{"compound": "MgBi4O8", "space_group": "#2", "method": "MACE-MPA-0 (machine-learned potential)", "remark": "without LO-TO splitting", "highest-frequency Γ mode without LO–TO splitting [cm^-1]": 513}
{"compound": "AlB2N3", "space_group": "I-4m2", "system": "+0.75% biaxial strain in the (110) plane", "method": "SevenNet-0 (machine-learned potential)", "strain energy [meV per atom]": 1.181, "average of the two in-plane principal stresses (tension taken as positive) [GPa]": 3.400}
{"compound": "CoRh3Fe2Ga2", "space_group": "Fmmm", "method": "HISS", "average DOS within approximately ±0.4 eV of the Fermi level [states/eV per atom]": 0.172, "spin polarization P close to the Fermi level [%]": 70.49, "maximum phonon frequency at Γ (simulation cell) [cm^-1]": 291.2, "highest spin moment of any atom [μB]": 3.591, "mixing energy relative to Co2FeGa and Rh2FeGa in the P4/mmm structure [meV per atom]": -32.16}
{"compound": "LiIn3", "space_group": "#139", "method": "HISS", "average DOS within approximately ±0.2 eV of the Fermi level [states/eV per atom]": 0.328, "average Fermi velocity [10⁵ m/s]": 12.54}